DFT results

Q: What does r2SCAN give for an extra H atom in amorphous Ta75Si25 (mean over cells, at the most stable site) (remark: a learned potential made the glass)?
A: The d_min(H–host) is 1.97 Å and the number of host atoms coordinating H is 4.